DFT results

orthorhombic AgNi<sub>2</sub>Ca<sub>2</sub> in Immm, no. 71
functional: r2SCAN meta-GGA
elastic stiffness constant C<sub>44</sub>: 23.8 GPa
elastic stiffness constant C<sub>55</sub>: 25.9 GPa
elastic stiffness constant C<sub>66</sub>: 44.3 GPa

orthorhombic AgLaBaTeS<sub>2</sub> in Cmcm, no. 63
functional: r2SCAN+rVV10
remark: elastically unstable
elastic stiffness constant C<sub>11</sub>: 101 GPa
elastic stiffness constant C<sub>12</sub>: 29.9 GPa
elastic stiffness constant C<sub>13</sub>: 14.3 GPa
elastic stiffness constant C<sub>22</sub>: 51.1 GPa
elastic stiffness constant C<sub>23</sub>: 18.8 GPa
elastic stiffness constant C<sub>33</sub>: 64.9 GPa

tetragonal Zn<sub>3</sub>Pd<sub>2</sub>Rh in P4/mmm, no. 123
functional: r2SCAN meta-GGA
elastic stiffness constant C<sub>11</sub>: 208 GPa
elastic stiffness constant C<sub>12</sub>: 167 GPa
elastic stiffness constant C<sub>13</sub>: 140 GPa
elastic stiffness constant C<sub>33</sub>: 239 GPa
elastic stiffness constant C<sub>44</sub>: 91.2 GPa
elastic stiffness constant C<sub>66</sub>: 99.0 GPa

α-Hf(HPO<sub>4</sub>)<sub>2</sub>·H<sub>2</sub>O
functional: r2SCAN+rVV10
elastic stiffness constant C<sub>11</sub>: 78.2 GPa
elastic stiffness constant C<sub>12</sub>: -15.3 GPa
elastic stiffness constant C<sub>13</sub>: 16.1 GPa
elastic stiffness constant C<sub>22</sub>: 70.7 GPa
elastic stiffness constant C<sub>23</sub>: 14.3 GPa
elastic stiffness constant C<sub>33</sub>: 37.7 GPa

rhombohedral MoAg<sub>6</sub>F<sub>12</sub> in R-3, no. 148
functional: r2SCAN meta-GGA
elastic stiffness constant C<sub>15</sub>: 1.1 GPa

orthorhombic Rh<sub>6</sub>Mg<sub>5</sub>P in Immm, no. 71
functional: r2SCAN meta-GGA
elastic stiffness constant C<sub>11</sub>: 244 GPa
elastic stiffness constant C<sub>12</sub>: 86.2 GPa
elastic stiffness constant C<sub>13</sub>: 87.3 GPa
elastic stiffness constant C<sub>22</sub>: 226 GPa
elastic stiffness constant C<sub>23</sub>: 97.5 GPa
elastic stiffness constant C<sub>33</sub>: 247 GPa

tetragonal Ga<sub>4</sub>RhLaGe<sub>2</sub> in P4/mmm, no. 123
functional: r2SCAN meta-GGA
elastic stiffness constant C<sub>11</sub>: 127 GPa
elastic stiffness constant C<sub>12</sub>: 80.4 GPa
elastic stiffness constant C<sub>13</sub>: 74.0 GPa
elastic stiffness constant C<sub>33</sub>: 134 GPa
elastic stiffness constant C<sub>44</sub>: 42.0 GPa
elastic stiffness constant C<sub>66</sub>: 22.3 GPa

triclinic U<sub>3</sub>InO<sub>10</sub> in P-1, no. 2
functional: r2SCAN+U
elastic stiffness constant C<sub>11</sub>: 160 GPa
elastic stiffness constant C<sub>12</sub>: 107 GPa
elastic stiffness constant C<sub>13</sub>: 89.5 GPa
elastic stiffness constant C<sub>22</sub>: 202 GPa
elastic stiffness constant C<sub>23</sub>: 105 GPa
elastic stiffness constant C<sub>33</sub>: 201 GPa

orthorhombic RuB<sub>2</sub> in Pmmn, no. 59
functional: r2SCAN meta-GGA
elastic stiffness constant C<sub>11</sub>: 476 GPa
elastic stiffness constant C<sub>12</sub>: 189 GPa
elastic stiffness constant C<sub>13</sub>: 132 GPa
elastic stiffness constant C<sub>22</sub>: 551 GPa
elastic stiffness constant C<sub>23</sub>: 153 GPa
elastic stiffness constant C<sub>33</sub>: 726 GPa

monoclinic Mn<sub>3</sub>Zr<sub>2</sub>Si<sub>4</sub> in P2<sub>1</sub>/c, no. 14
functional: r2SCAN meta-GGA
elastic stiffness constant C<sub>11</sub>: 190 GPa
elastic stiffness constant C<sub>12</sub>: 88.3 GPa
elastic stiffness constant C<sub>13</sub>: 57.4 GPa
elastic stiffness constant C<sub>22</sub>: 185 GPa
elastic stiffness constant C<sub>23</sub>: 68.9 GPa
elastic stiffness constant C<sub>33</sub>: 277 GPa

triclinic V<sub>2</sub>NbO<sub>6</sub> in P1, no. 1
functional: r2SCAN+U
elastic stiffness constant C<sub>24</sub>: 7.3 GPa
elastic stiffness constant C<sub>25</sub>: 8.4 GPa
elastic stiffness constant C<sub>26</sub>: -16.1 GPa
elastic stiffness constant C<sub>34</sub>: 0.1 GPa
elastic stiffness constant C<sub>35</sub>: 16.3 GPa
elastic stiffness constant C<sub>36</sub>: -4.8 GPa

monoclinic MgY<sub>2</sub>Te<sub>4</sub> in C2/m, no. 12
functional: r2SCAN+rVV10
elastic stiffness constant C<sub>46</sub>: 3.4 GPa

orthorhombic ScSr<sub>3</sub>P<sub>3</sub> in Pnma, no. 62
functional: r2SCAN+rVV10
elastic stiffness constant C<sub>44</sub>: 35.4 GPa
elastic stiffness constant C<sub>55</sub>: 29.8 GPa
elastic stiffness constant C<sub>66</sub>: 23.9 GPa

perovskite VCdO<sub>3</sub>
functional: r2SCAN+U
elastic stiffness constant C<sub>44</sub>: 87.4 GPa
elastic stiffness constant C<sub>55</sub>: 115 GPa
elastic stiffness constant C<sub>66</sub>: 88.2 GPa

monoclinic PbLiKS<sub>2</sub> in C2/m, no. 12
functional: r2SCAN+rVV10
remark: elastically unstable
elastic stiffness constant C<sub>44</sub>: -0.5 GPa
elastic stiffness constant C<sub>55</sub>: 8.9 GPa
elastic stiffness constant C<sub>66</sub>: 0.0 GPa
elastic stiffness constant C<sub>15</sub>: -0.8 GPa
elastic stiffness constant C<sub>25</sub>: -7.1 GPa
elastic stiffness constant C<sub>35</sub>: -9.8 GPa

monoclinic ScY<sub>5</sub>S<sub>6</sub> in C2/m, no. 12
functional: r2SCAN meta-GGA
elastic stiffness constant C<sub>44</sub>: 80.6 GPa
elastic stiffness constant C<sub>55</sub>: 79.2 GPa
elastic stiffness constant C<sub>66</sub>: 53.5 GPa
elastic stiffness constant C<sub>15</sub>: -36.6 GPa
elastic stiffness constant C<sub>25</sub>: 36.8 GPa
elastic stiffness constant C<sub>35</sub>: 0.5 GPa

monoclinic Ga<sub>2</sub>(HPO<sub>3</sub>)<sub>3</sub>·4H<sub>2</sub>O in P2<sub>1</sub>, no. 4
functional: r2SCAN meta-GGA
elastic stiffness constant C<sub>44</sub>: 28.5 GPa
elastic stiffness constant C<sub>55</sub>: 17.0 GPa
elastic stiffness constant C<sub>66</sub>: 29.4 GPa
elastic stiffness constant C<sub>15</sub>: -4.7 GPa
elastic stiffness constant C<sub>25</sub>: -1.0 GPa
elastic stiffness constant C<sub>35</sub>: 0.6 GPa

monoclinic IrRhW in P2<sub>1</sub>/m, no. 11
functional: r2SCAN meta-GGA
elastic stiffness constant C<sub>11</sub>: 585 GPa
elastic stiffness constant C<sub>12</sub>: 191 GPa
elastic stiffness constant C<sub>13</sub>: 232 GPa
elastic stiffness constant C<sub>22</sub>: 659 GPa
elastic stiffness constant C<sub>23</sub>: 213 GPa
elastic stiffness constant C<sub>33</sub>: 550 GPa

orthorhombic IrTbGe<sub>2</sub> in Immm, no. 71
functional: r2SCAN meta-GGA
elastic stiffness constant C<sub>11</sub>: 218 GPa
elastic stiffness constant C<sub>12</sub>: 63.4 GPa
elastic stiffness constant C<sub>13</sub>: 109 GPa
elastic stiffness constant C<sub>22</sub>: 276 GPa
elastic stiffness constant C<sub>23</sub>: 85.8 GPa
elastic stiffness constant C<sub>33</sub>: 205 GPa

monoclinic Ti<sub>5</sub>MnN<sub>6</sub> in C2/m, no. 12
functional: r2SCAN meta-GGA
elastic stiffness constant C<sub>44</sub>: 185 GPa
elastic stiffness constant C<sub>55</sub>: 182 GPa
elastic stiffness constant C<sub>66</sub>: 181 GPa
elastic stiffness constant C<sub>15</sub>: -7.6 GPa
elastic stiffness constant C<sub>25</sub>: 11.5 GPa
elastic stiffness constant C<sub>35</sub>: -0.1 GPa

triclinic Ca<sub>5</sub>Sr<sub>4</sub>Ba<sub>3</sub> in P-1, no. 2
functional: r2SCAN meta-GGA
elastic stiffness constant C<sub>44</sub>: 8.2 GPa
elastic stiffness constant C<sub>55</sub>: 3.4 GPa
elastic stiffness constant C<sub>66</sub>: 4.0 GPa
elastic stiffness constant C<sub>14</sub>: -1.1 GPa
elastic stiffness constant C<sub>15</sub>: 2.8 GPa
elastic stiffness constant C<sub>16</sub>: 1.3 GPa

triclinic CrNiO<sub>3</sub> in P-1, no. 2
functional: r2SCAN+U
elastic stiffness constant C<sub>11</sub>: 363 GPa
elastic stiffness constant C<sub>12</sub>: 159 GPa
elastic stiffness constant C<sub>13</sub>: 137 GPa
elastic stiffness constant C<sub>22</sub>: 334 GPa
elastic stiffness constant C<sub>23</sub>: 129 GPa
elastic stiffness constant C<sub>33</sub>: 303 GPa

orthorhombic Pd<sub>4</sub>SrB in Pnma, no. 62
functional: r2SCAN meta-GGA
elastic stiffness constant C<sub>11</sub>: 174 GPa
elastic stiffness constant C<sub>12</sub>: 77.2 GPa
elastic stiffness constant C<sub>13</sub>: 96.4 GPa
elastic stiffness constant C<sub>22</sub>: 192 GPa
elastic stiffness constant C<sub>23</sub>: 74.4 GPa
elastic stiffness constant C<sub>33</sub>: 179 GPa

monoclinic VFe<sub>2</sub>Te<sub>4</sub> in C2/m, no. 12
functional: r2SCAN meta-GGA
elastic stiffness constant C<sub>11</sub>: 21.3 GPa
elastic stiffness constant C<sub>12</sub>: 13.4 GPa
elastic stiffness constant C<sub>13</sub>: 17.2 GPa
elastic stiffness constant C<sub>22</sub>: 68.3 GPa
elastic stiffness constant C<sub>23</sub>: 26.2 GPa
elastic stiffness constant C<sub>33</sub>: 50.9 GPa